{"formula": "hexagonal Ni₉ZrHf₂", "sg": "P6₃/mmc", "case": "(0001) surface, non-spin-polarized", "xc": "DFT (r2SCAN)", "surface energy per unit area [J/m^2]": 2.23}
{"formula": "monoclinic Mo₂BiO₇", "sg": "P2₁", "xc": "r2SCAN+rVV10", "mass density [g/cm³]": 6.43, "formation energy with respect to competing phases [meV atom⁻¹]": 46, "cohesion energy [eV/atom]": 5.38, "total DOS at the Fermi energy [per eV per atom]": 0.12}
{"formula": "cubic Cu₆YO₈", "sg": "Fm-3m", "xc": "r2SCAN+U", "largest site-resolved magnetic moment [μ_B]": 0.60, "saturation magnetization [T]": 0.06, "abs(P(E_F)) [%]": 49, "energetic preference for ferromagnetism over the lowest-lying alternative ordering [meV per magnetic atom]": -29}
{"formula": "Mn3ReN4", "sg": "I222", "xc": "DFT (r2SCAN)", "compression modulus [GPa]": 118}
{"formula": "tetragonal ordered Zr₀.₅Ti₀.₅CrGe", "sg": "P4/nmm", "case": "(001) surface", "xc": "DFT (r2SCAN)", "surface energy per unit area [J/m^2]": 1.57}
{"formula": "monoclinic SnZnS", "sg": "P2₁", "xc": "r2SCAN+rVV10", "ΔH_f [eV/atom]": -0.58}
{"formula": "tetragonal AlV₅Ti₂", "sg": "P4/mmm", "xc": "DFT (r2SCAN)", "ΔH_f [eV/atom]": -0.18}
{"formula": "monoclinic ZnAg₂Cs₂As₂", "sg": "C2/m", "xc": "r2SCAN+rVV10", "volume per atom [Å3/atom]": 36.8}
{"formula": "InZrN", "sg": "P3m1", "xc": "DFT (r2SCAN)", "volume per atom [Å3/atom]": 16.8}
{"formula": "tetragonal In₅Ge₃", "sg": "P-4m2", "xc": "DFT (r2SCAN)", "net spin moment [Bohr magnetons per atom]": 0.00}
{"formula": "monoclinic LiSbBr₄", "sg": "P2/m", "case": "(111) surface", "xc": "r2SCAN+rVV10", "surface energy per unit area [J/m^2]": 0.18}
{"formula": "monoclinic VCdCaO₃Te", "sg": "P2₁", "xc": "r2SCAN+rVV10", "volume per atom [Å3/atom]": 17.5}